First-principles data

When a lone cobalt adatom on a pseudomorphic Ni monolayer film on Ru(0001) is calculated with PBEsol (remark: the added element's arrangement is assumed), the E<sub>hcp</sub> − E<sub>fcc</sub> is -0.239 eV.